First-principles data

Calculations on orthorhombic HfMoSi [Pnma] (shear strain of +6.75% between the [010] and [001] directions) with WC yield a density of states within about 0.4 eV of the Fermi level of 0.432 states/eV per atom.
Calculations on Ge4S5Se3 [Cm] with DFT (PBE) (remark: doubtful) yield a density of states within about 0.4 eV of the Fermi level of 0.243 states/eV per atom.
Calculations on monoclinic ordered TaMoS₂.₅Se₁.₅ [Pm] with SCAN (remark: doubtful) yield a density of states within about 0.4 eV of the Fermi level of 0.433 states/eV per atom.
With PBE+D3(BJ), we obtain for trigonal ordered HfSe₁.₅Te₀.₅ [P3̄m1] (P3̄m1 configuration, 12% heteroatomic pairs) a density of states within about 0.4 eV of the Fermi level of 0.178 states/eV per atom and an energy relative to the P3m1 order with 25% unlike pairs of 0.220 meV/atom.
With r2SCAN meta-GGA, we obtain for Nb2WTiO8 [Pmmm] a density of states within about 0.4 eV of the Fermi level of 0.500 states/eV per atom.
With rev-vdW-DF2, we obtain for WMoP2I2 [Pmc21] (+1% uniaxial strain along [001]) a density of states within about 0.4 eV of the Fermi level of 0.610 states/eV per atom, an energy relative to the unstrained cell of 0.773 meV/atom and a uniaxial stress, positive in tension of 1.093 GPa.
With r2SCAN meta-GGA, we obtain for orthorhombic NbRu₃TaTi [Pmm2] (pressurized to 2 GPa) a density of states within about 0.4 eV of the Fermi level of 0.732 states/eV per atom.
With DFT (PBE), we obtain for Ba3Mo2O7 [I4/mmm] a density of states within about 0.4 eV of the Fermi level of 0.375 states/eV per atom.
With r2SCAN meta-GGA, we obtain for tetragonal Ge₃Ta₅ [I4/mcm] (-1% (001) biaxial strain) a density of states within about 0.4 eV of the Fermi level of 0.345 states/eV per atom, an energy relative to the unstrained cell of 4.344 meV/atom and a mean in-plane stress, positive in tension of -4.172 GPa.
Calculations on CrNb3S6 [P6322] with BLYP yield a density of states within about 0.4 eV of the Fermi level of 0.260 states/eV per atom, a spin polarisation near the Fermi level of 41.93 % and a largest spin moment on one atom of 2.690 μB.
With WC, we obtain for C14 Mn₂Ta (+1.6% (0001) biaxial strain) a density of states within about 0.4 eV of the Fermi level of 1.447 states/eV per atom.
With GFN1-xTB (tight binding), we obtain for trigonal S₇SeTaW₃ [P3m1] a density of states within about 0.4 eV of the Fermi level of 0.244 states/eV per atom.